{"formula": "Nb₂TaC₂", "sg": "C2/m", "xc": "DFT-r2SCAN", "density of electronic states g(E) within roughly 0.4 eV on either side of the Fermi level [states/eV per atom]": 0.372}
{"formula": "ZrHfC", "sg": "Pmn2₁", "case": "on the lattice of HfTiC", "xc": "HSE03", "calculated energy gap [eV]": 0.0}
{"formula": "In₂SrO₄", "sg": "Pnma", "measured": "band gap = 3.6 eV (tunnel structure)", "xc": "DFT-HSE06", "calculated energy gap [eV]": 3.5}
{"formula": "WFr₂OCl₅", "sg": "I4mm", "case": "+2% biaxial strain in the (001) plane", "xc": "DFT-HSE06", "strain-induced change in total energy [meV atom⁻¹]": 1.150, "half-trace of the in-plane stress tensor (compression negative) [GPa]": 0.221}
{"formula": "HfPd", "sg": "P21/m", "xc": "DFT-PBEsol", "remark": "doubtful: it relaxed to a cell whose proportions differ from the given one's by over 8%", "mean atomic volume [Å^3/atom]": 18}
{"formula": "In₂ZnS₂TeSe", "sg": "P1", "xc": "MACE-MPA-0 (machine-learned potential)", "transverse acoustic velocity v_T in polycrystalline form [km s⁻¹]": 1.897, "elastic Debye temperature θ_D [K]": 205.8}
{"formula": "MoWHfTa", "sg": "F4̄3m", "xc": "DFT-PBEsol", "density of electronic states g(E) within roughly 0.2 eV on either side of the Fermi level [states/eV per atom]": 1.119, "mean Fermi speed [10⁵ m/s]": 5.655, "Hill shear modulus [GPa]": 65.21, "Hill Young's modulus E_H [GPa]": 177.8, "elastic constant C11 [GPa]": 311.5, "elastic constant C12 [GPa]": 170.0}
{"formula": "ZnNa₂KH₅", "sg": "Immm", "case": "-1.5% biaxial strain in the (001) plane, other dimensions held", "xc": "DFT-PBEsol", "strain-induced change in total energy [meV atom⁻¹]": 1.449, "half-trace of the in-plane stress tensor (compression negative) [GPa]": -1.259}
{"formula": "Hg2SSe", "sg": "I-42d", "xc": "DFT (LDA)", "elastic constant C44 [GPa]": 23.87, "Poisson's ratio (Hill)": 0.386, "longitudinal wave velocity of the polycrystalline aggregate [km s⁻¹]": 3.194, "transverse acoustic velocity v_T in polycrystalline form [km s⁻¹]": 1.378, "elastic Debye temperature θ_D [K]": 155.9}
{"formula": "Mg₃NF₃", "sg": "Pm3̄m", "xc": "PET-OMAD-S (machine-learned potential)", "longitudinal wave velocity of the polycrystalline aggregate [km s⁻¹]": 8.448, "transverse acoustic velocity v_T in polycrystalline form [km s⁻¹]": 5.189, "elastic Debye temperature θ_D [K]": 773.2}
{"formula": "Rb3At2IBr3Cl3", "sg": "Cm", "xc": "PET-MAD-S 1.6+D3(BJ) (machine-learned potential)", "min. optical phonon freq. at Γ (imag. as negative) [cm^-1]": 35.10}
{"formula": "Nb₃WC₄", "sg": "P6̄m2", "xc": "DFT-PBEsol", "phonon-limited in-plane resistivity ρ_ab at 300 K [μΩ·cm]": 38.70, "phonon contribution to the c-axis resistivity at 300 K [μΩ·cm]": 41.05, "electron-phonon coupling constant λ": 0.976, "electronic mean free path ℓ at 300 K [nm]": 2.326}
{"formula": "BaCsF₃", "sg": "R3c", "xc": "DFT-PBEsol", "min. optical phonon freq. at Γ (imag. as negative) [cm^-1]": 51.73, "average electronic part of the relative permittivity": 2.291, "zero-frequency electronic refractive index (directional average)": 1.513, "n_e − n_o": -0.009}
{"formula": "CN", "sg": "Pnnm", "case": "-0.5% biaxial strain in the (010) plane", "xc": "DFT-r2SCAN", "strain-induced change in total energy [meV atom⁻¹]": 1.104, "half-trace of the in-plane stress tensor (compression negative) [GPa]": -5.259}
{"formula": "V₂Ta₃CN₄", "sg": "P6̄m2", "xc": "PET-OMat-S (machine-learned potential)", "bulk modulus [GPa]": 332}
{"formula": "Zn₅Cd₂S₅Te₂", "sg": "R3m", "xc": "DFT-HSE06", "electron band mass [m0]": 0.18}
{"formula": "SmKSe₂", "sg": "R3̄m", "xc": "DFT-PBEsol", "mean atomic volume [Å^3/atom]": 30}
{"formula": "BiScO₄", "sg": "P2/c", "xc": "DFT-r2SCAN", "remark": "without LO-TO splitting", "highest phonon wavenumber at q = 0 (without LO–TO splitting) [cm^-1]": 674}
{"formula": "In₂Cu₂Ni₂TiZr", "sg": "P4̄m2", "case": "on the lattice of ZrTiPd2Cu2In2", "xc": "DFT-r2SCAN", "min. optical phonon freq. at Γ (imag. as negative) [cm^-1]": 26.67}
{"formula": "AlLa₅", "sg": "Cmmm", "xc": "PET-OMat-S (machine-learned potential)", "formation energy [eV atom⁻¹]": -0.1}
{"formula": "1T-VSe₂", "sg": "P3̄m1", "case": "+1.6% biaxial strain in the (0001) plane", "xc": "SCAN", "density of electronic states g(E) within roughly 0.2 eV on either side of the Fermi level [states/eV per atom]": 0.542, "mean Fermi speed [10⁵ m/s]": 1.891, "spin polarization P close to the Fermi level [%]": 83.74, "largest local spin magnetic moment μ_spin [Bohr magnetons]": 1.381}
{"formula": "Zn2VO4", "sg": "Fd-3m", "xc": "DFT-r2SCAN", "formation energy [eV atom⁻¹]": -2.0}
{"formula": "In₂SnTi₅O₂", "sg": "I4/mmm", "xc": "r2SCAN+D3(BJ)", "mean atomic volume [Å^3/atom]": 16}
{"formula": "Zn₃AgKS₂O₂", "sg": "Cm", "xc": "DFT (LDA)", "remark": "doubtful: the cell and its end members may not have kept one structure", "mixing energy relative to KAgZn₃O₄ and KAgZn₃S₄ in the Cm structure [meV atom⁻¹]": 58.52}